Computed values

| compound | case | functional | interlayer binding energy of the bilayer [J/m2] |
|---|---|---|---|
| stannic sulfide | 2D sheet, bilayer, one layer rotated by 180°, S over deeper-lying S | DFT (LDA) | 0.173 |
| SbNbC2 | sheet, two layers, parallel, Sb over Nb | PET-OMat-S+D3(BJ) (machine-learned potential) | 1.072 |
| WSe2 | sheet, two layers, turned 180°, Se over W | DFT (LDA) | 0.217 |
| molybdenum(IV) selenide | 2D sheet, bilayer, parallel stacking, Se over Mo | PBE+D3(BJ) | 0.536 |
| ordered InTe0.5Se0.5 | 2D sheet, 2L, θ = 0°, Se-over-hollow registry | PBE+D3(BJ) | 0.302 |
| hafnium(IV) selenide | 2D sheet, parallel-stacked bilayer, Se on top of Se | PET-OMat-S+D3(BJ) (machine-learned potential) | 0.247 |
| ScSbSeTe2 | 2D sheet, bilayer, parallel stacking, Se over Te | PET-OMAD-S+D3(BJ) (machine-learned potential) | 0.444 |
| ordered In0.5Ga0.5Se | 2D sheet, 180°-twisted bilayer, Se-on-Se stacking | PET-MAD-S 1.6+D3(BJ) (machine-learned potential) | 0.163 |